DFT results

We ran PBE+D3(BJ) on H4MgZnO4 (C2/m) (+1.5% axial strain along [010] at fixed cross-section) and found that its energy relative to the unstrained structure is 0.862 meV/atom and its uniaxial stress (tension positive) is 2.241 GPa.
We ran PET-MAD-S 1.6 (machine-learned potential) on a two-dimensional crystal of Sn2HfSe6 (biaxially strained in plane by +1.5%) and found that its energy relative to the unstrained structure is 4.520 meV/atom and its mean in-plane 2D stress (positive = tensile) is 1.113 N/m.
When ordered Mo0.5W0.5S2 (P-6m2) (-1% (0001) biaxial strain) is calculated with optB88-vdW, the energy relative to the unstrained structure is 3.265 meV/atom and the mean in-plane stress σ_∥ (positive = tensile) is -2.877 GPa.
When VCoSi (Pnma) (+2.25% shear strain between [001] and [010]) is calculated with PET-OMAD-S (machine-learned potential), the energy relative to the unstrained structure is 2.070 meV/atom and the shear component of the stress tensor is 2.525 GPa.
We ran DFT (r2SCAN) on zinc blende Si0.5Ge0.5 (shear strain of +2.25% between the [110] and [001] directions) and found that its energy relative to the unstrained structure is 2.564 meV/atom and its shear component of the stress tensor is 1.706 GPa.
When MoW2Ta (P2/m) (+2.25% (001) biaxial strain) is calculated with EAM (force field), the energy relative to the unstrained structure is 22.88 meV/atom and the mean in-plane stress σ_∥ (positive = tensile) is 9.748 GPa.
We ran DFT (PBEsol) on indium(III) nitride (InN) (-0.75% (0001) biaxial strain) and found that its energy relative to the unstrained structure is 1.494 meV/atom and its mean in-plane stress σ_∥ (positive = tensile) is -1.925 GPa.
We ran SCAN on Bi2O2Se (I4/mmm) (+1.6% biaxial strain in the (110) plane) (remark: doubtful: it includes the strain energy of another functional's geometry) and found that its energy relative to the unstrained structure is 1.123 meV/atom.
We ran MACE-MPA-0 (machine-learned potential) on Sr3HfTiO7 (I4mm) (-1.5% uniaxial strain along [001]) and found that its energy relative to the unstrained structure is 2.152 meV/atom and its uniaxial stress (tension positive) is -3.291 GPa.
We ran MACE-MPA-0 (machine-learned potential) on Fe6ZrGe6 (P6/mmm) (+2.4% (11-20) biaxial strain) and found that its energy relative to the unstrained structure is 13.45 meV/atom and its mean in-plane stress σ_∥ (positive = tensile) is 6.208 GPa.
We ran optB88-vdW on PtSnS3Se (P3m1) (+0.8% (0001) biaxial strain) and found that its energy relative to the unstrained structure is 1.475 meV/atom and its mean in-plane stress σ_∥ (positive = tensile) is 1.313 GPa.
We ran DFT (PBEsol) on 2H-copper(I) aluminate (P6_3/mmc) (+1% (0001) biaxial strain) and found that its energy relative to the unstrained structure is 1.550 meV/atom.
We ran PET-OMAD-S+D3(BJ) (machine-learned potential) on 2H-WSSe (+2% (0001) biaxial strain) and found that its energy relative to the unstrained structure is 12.54 meV/atom and its mean in-plane stress σ_∥ (positive = tensile) is 5.520 GPa.
When Ge3Si3N8 (R3) (+2.25% biaxial strain in the (0001) plane, other dimensions held) is calculated with DFT-LDA, the energy relative to the unstrained structure is 17.92 meV/atom and the mean in-plane stress σ_∥ (positive = tensile) is 12.17 GPa.
When InGaBi2 (R3m) (+1.6% biaxial strain in the (0001) plane) is calculated with PET-MAD-S 1.6 (machine-learned potential), the energy relative to the unstrained structure is 4.294 meV/atom and the mean in-plane stress σ_∥ (positive = tensile) is 1.191 GPa.
When rhombohedral antimony (R-3m) (-3% (10-10) biaxial strain, out-of-plane dimension fixed) is calculated with vdW-DF-C09, the energy relative to the unstrained structure is 19.75 meV/atom and the mean in-plane stress σ_∥ (positive = tensile) is -3.593 GPa.
We ran PET-OMAD-S (machine-learned potential) on Pb3GeSn2 (Imm2) (shear strain of +1.5% between the [100] and [010] directions) and found that its energy relative to the unstrained structure is 0.219 meV/atom and its shear component of the stress tensor is 0.132 GPa.
We ran PET-OMat-S (machine-learned potential) on MgCd2HgTe4 (Pm) (+1.12% shear strain between [010] and [100]) and found that its energy relative to the unstrained structure is 0.229 meV/atom and its shear component of the stress tensor is 0.172 GPa.
We ran MACE-MPA-0 (machine-learned potential) on ordered GaP0.5As0.5 (P-4m2) (shear strain of +1.5% between the [110] and [001] directions) and found that its energy relative to the unstrained structure is 0.790 meV/atom and its shear component of the stress tensor is 0.758 GPa.
We ran DFT (PBEsol) on Al3GaMg2O8 (Cm) (+0.75% strain applied along the [010] axis) and found that its energy relative to the unstrained structure is 0.237 meV/atom and its uniaxial stress (tension positive) is 1.149 GPa.
We ran MACE-MPA-0 (machine-learned potential) on NiAs-type iron monotelluride (+1% axial strain along [0001] at fixed cross-section) and found that its energy relative to the unstrained structure is 0.681 meV/atom and its uniaxial stress (tension positive) is 1.159 GPa.
When AuTe2I (Pmma) (-3% biaxial strain in the (001) plane) is calculated with LAK, the energy relative to the unstrained structure is 12.02 meV/atom and the mean in-plane stress σ_∥ (positive = tensile) is -1.869 GPa.
We ran DFT (PBEsol) on a two-dimensional crystal of ordered WSe1.5Te0.5 (uniaxial ΔL/L_0 = -3% along the in-plane direction orthogonal to a shortest lattice vector) and found that its energy relative to the unstrained structure is 11.45 meV/atom and its in-plane uniaxial stress (+ tensile, − compressive) is -3.845 N/m.
We ran PET-OMAD-S (machine-learned potential) on SnGe4SeTe4 (Cm) (-2% biaxial strain in the (010) plane) and found that its energy relative to the unstrained structure is 5.261 meV/atom and its mean in-plane stress σ_∥ (positive = tensile) is -1.655 GPa.